First-principles data

| Compound | Case | Functional | Remark | Core-level In 3d binding-energy shift (relative to its element's mean in the defect-free film) [eV] |
|---|---|---|---|---|
| amorphous InGaZnO4 of low density (5.24 g/cm³) | In atom (with a share of the trapped electrons; neighbours O at 2.07, 2.22 and 2.26 Å; nearest metal In at 2.81 Å; 4.02 Å from the defect) at an O vacancy holding one H (charge -1; as H on metal; the missing O was bonded to 2 Ga and 1 Zn; nearest metals Ga at 1.8 Å, Zn at 2.0 Å, Ga at 2.8 Å, Zn at 3.1 Å and Zn at 3.6 Å) | LAK ΔSCF on r2SCAN geometries | not checked against measurements; a learned potential made the glass; it may ionize in a larger cell; metals trap two of the electrons, and in HSE06 such forms are almost never as stable as charge +1; without the cell's charged background, about 0.2 eV higher per unit of positive charge | -0.54 |